Calculated properties

Formula & Space group & System & Theory & Remark & Result \\
\hline
a 4-atom Zn cluster on TiN(111), with a full layer of O in the places of the next N & - & unreacted with the surface & RPBE & the same calculation in r2SCAN+rVV10 missed its lab check; a larger cell may hold a lower, longer shape; an idealized termination & energy of the heaped or upright form less the flat-lying form 0.51 eV \\
wet-etch reaction in which aqueous F⁻ breaks the Si-Si bond of silicon modeled as a Si(OH)3-SiH2SiH3 cluster & - & 3 added explicit waters, c(etchant) = 1 mol/L, along the associative path & ωB97M-V/SMD//B3LYP-D4 & this method missed its lab check & Gibbs energy of the product complex relative to the separated reactants (25 °C) -83.6 kJ/mol \\
wurtzite AlN & - & Zr–Y defect pair (ZrAl–YAl), charge 0, spin 1/2, about Cs symmetry, nucleus: Al with 4 N at 1.82 to 1.91 Å, 3.29 Å from the atom with the most spin, mean of 2 alike & DFT-HSE06 & the isotropic part lacks core polarization & isotropic ²⁷Al hyperfine coupling a 3.70 MHz; axial ²⁷Al hyperfine coupling b (A∥ = a + 2b) 0.94 MHz \\
the reaction RhCl(PF3)2* → Rh(PF3)2* + Cl* on Rh(211) precovered with 5.6 Al per nm² & - & 1.78 nm² cell & r2SCAN+rVV10//rev-vdW-DF2 & the same calculation in rev-vdW-DF2 missed its lab check on clean surfaces' barriers; an adsorbed state may be short-lived; it may split as it lands; the slab's lower magnetic state isn't used & activation barrier from the adsorbed reactant 0.03 eV \\
O vacancy with added H and F near the a-SiO2/a-InGaZnO4 interface & - & within non-crystalline SiO2, 5.6 Å from interface no. 1 & DFT-r2SCAN & one site in one model; a lower state of another sort isn't counted; not checked against measurements & binding energy (positive if bound) relative to a free H atom and a free F atom (charge +2 before and after) 8.21 eV; binding energy (positive if bound) relative to a free H atom and a free F atom (Fermi level at the VBM of amorphous InGaZnO4) 8.21 eV; binding energy (positive if bound) relative to a free H atom and a free F atom (Fermi level at mid-gap of amorphous InGaZnO4) 8.21 eV; binding energy (positive if bound) relative to a free H atom and a free F atom (Fermi level at the CBM of amorphous InGaZnO4) 8.21 eV \\
Nb & Im-3m & under (110)[1-10] shear, all other stress components relaxed & DFT-PBEsol & past the first instability in r2SCAN & true shear stress (at 22.8% shear strain) 9.27 GPa; true shear stress (at 24.5% shear strain) 8.93 GPa \\
amorphous InGaO_x (In/Ga = 1/2) & - & Ga atom (bonded to 5 O; 3.41 Å from the defect) at interstitial H (charge -1; as H on metal; nearest metals Ga at 1.7 Å, In at 1.9 Å, In at 2.4 Å, Ga at 2.9 Å and Ga at 3.4 Å) & DFT-r2SCAN & such values missed their lab check; a learned potential made the glass; usually not the lowest form at this charge & quadrupole coupling C_Q of ⁷¹Ga 17.2 MHz; field-gradient asymmetry η 0.48 \\
an O vacancy near the interface of orthorhombic HfO2(100) on amorphous SiO2 & - & 1.8 Å into the orthorhombic HfO2 from interface 1, at a site bonded to 3 Hf & DFT-r2SCAN & one site in one model; the defect moves or rebonds away from this site; the same calculation in HSE06 missed its lab check & transition level above valence band of orthorhombic HfO2 (+2/0) 4.20 eV \\
antipolar Pbca HfO2 (100) slab in vacuum (6 cation layers) & - & hkl in the 10.0 × 5.2 × 5.0 Å cell setting, 1 HF/26 Å² adsorbed on each face & r2SCAN on r2SCAN+rVV10 geometries & not checked against measurements; the bare film is only metastable & energy change from the bare film (per HF taken up, negative if favorable) -2.483 eV \\
bare (110) facet of GaP & - & etch step *PH + HBr(g) → Br (on 1 Ga) + *PH-H (HBr splitting its H-Br bond; once the site has reacted with 1 HBr), in-plane supercell area: 1.25 nm2 & r2SCAN+rVV10 & - & length of the new P-H bond in the product 1.41 Å \\
the reaction Si2Cl6* → SiCl2SiCl3* + Cl* on Si-terminated Mo3Si(110) precovered with 14.8 F per nm² & - & 1.35 nm² cell & optB88-vdW//rev-vdW-DF2 & the same calculation in rev-vdW-DF2 missed its lab check on clean surfaces' barriers; the layer has a lower arrangement that the search missed; the surface itself rearranges; counts from the reactant's rearranged layer; the top may be too high, as its layer is in a higher form than the reactant's; may include a further rebuilding of the surface; a lower path may have been missed & energy of the transition state relative to the gas-phase reactant 1.87 eV \\
MoSi2 & I4/mmm & Mo-Si divacancy & PBEsol + transition-state theory with r2SCAN vibrations & the same calculation in r2SCAN missed its lab check on diffusion in compounds; a lower path may exist & log10 of the defect's own diffusion coefficient in cm²/s at 300 °C (along c) -40.5 \\
gas-phase ligand-exchange reaction SiH2I2 + Ga(CH3)3 → SiHI2CH3 + GaH(CH3)2 & - & - & CCSD(T)//ωB97X-D3(BJ) & not checked against measurements; its basis overbinds saddles with such heavy atoms, so the barrier is probably too low & activation enthalpy at 298 K (from separated reactants, singlet path) 78.2 kJ/mol \\
Si3H8 on CoSi2(111), Si termination, precovered with 3.4 (EtCp) per nm² & - & periodic surface cell of 1.49 square nanometres & optB88-vdW//rev-vdW-DF2 & the same calculation in rev-vdW-DF2 missed its lab check on clean surfaces; the layer has a lower arrangement that the search missed; the clean surface's cell may differ in width & change in adsorption energy from the clean surface (positive if weaker) 0.00 eV \\
amorphous In-Zn oxide (In:Zn = 1:2) & - & Zn atom (bonded to 4 O; 3.34 Å from the defect) at an O vacancy (charge +2; the missing O was bonded to 2 In and 2 Zn; nearest metals Zn at 2.2 Å, In at 2.5 Å, Zn at 2.6 Å, In at 2.6 Å and Zn at 3.3 Å) & HSE06 on r2SCAN geometries & such values missed their lab check; a learned potential made the glass & quadrupole coupling C_Q of ⁶⁷Zn 23.2 MHz \\
4H-SiC & - & vacancy–P defect pair (VC–PSi), hexagonal (h) Si site and quasicubic (k) C site, spin moment 0 μB (q = +3) and 1 μB (q = +2), metastable at q = +2 & DD-r2SCAN & the pair isn't bound at some charges; such values missed their lab check & emission width at 0 K (electron capture at charge +3) 0.37 eV \\
adsorbed acacH (enol) on the bare ZrN(100) surface & - & not dissociated, surface concentration 0.73E14 cm-2 & rev-vdW-DF2 & the same calculation in r2SCAN+rVV10 missed its lab check & adsorption energy (negative if bound) -2.64 eV \\
clean Al(111) & - & ordered monolayer of the carboxylic acid C19H38O2 (R-COOH → RCOO* + ½ H2, R = octadecyl), molecular coverage 3.63 nm⁻², 1 per periodic cell & rev-vdW-DF2 & this kind of calculation missed its lab check & monolayer thickness (from the uncoated surface's top atom to the molecules', not counting H) 18.0 Å \\
the gas-phase ion-pair formation e⁻ + MgCpCl → MgCp⁺ + Cl⁻ + e⁻ & - & - & ωB97M-V//ωB97X-D3(BJ) & not checked against measurements & thermochemical threshold energy at 0 K 7.84 eV \\
MgO & Fm-3m & Ti on Mg's site next to a vacancy of Mg, charge 0, atom: Ti with 6 O at 1.89 to 2.12 Å, part of the defect & PBEsol ΔSCF on r2SCAN geometries & such values missed their lab check, which had only other elements; less sure, as charge may have moved towards the hole & core-level Ti 2p binding-energy shift (relative to Ti on Mg's site at charge +2) -0.93 eV \\
gaseous SiF2(OtBu) & - & name: (tert-butoxo)difluorosilicon & CCSD(T)//ωB97X-D3(BJ) & not checked against measurements & vertical ionization energy 8.96 eV; adiabatic ionization energy 7.42 eV; vertical electron affinity 1.05 eV; adiabatic electron affinity 1.98 eV; anion vertical detachment energy 2.93 eV \\
three-O-backbonded Si dangling bond plus CH3 near the interface between SiO2 and the polar faces of 4H-SiC & - & 4.6 Å into a-SiO2 from interface 1 (a-SiO2 on Si-face (0001) 4H-SiC) & DFT-HSE06 & one site in one model & net spin moment (charge state 0) 0.00 μB \\
the gas-phase dissociative electron attachment e⁻ + Ti(CH2tBu)Cl3 → Ti(CH2tBu)Cl2 + Cl⁻ & - & - & PBE0-D3(BJ)//ωB97X-D3(BJ) & not checked against measurements & thermochemical threshold energy at 0 K 0.65 eV \\
breaking of the Ge-Si bond in a cluster model of SiGe, Ge(OH)F2-SiH3, on reaction with F⁻ in the aqueous phase & - & 3 added explicit waters, c(etchant) = 1 mol/L, along the associative path & ωB97M-V/C-PCM//B3LYP-D4 & this method missed its lab check & Gibbs energy of the reactant complex relative to the separated reactants (25 °C) 2.7 kJ/mol; Gibbs energy of the intermediate relative to the separated reactants (adduct, 25 °C) -14.2 kJ/mol; Gibbs energy of the second transition state relative to the separated reactants (Ge-O forms, Ge-Si breaks and H transfer, 25 °C) 135.8 kJ/mol; Gibbs energy of the product complex relative to the separated reactants (25 °C) -40.1 kJ/mol \\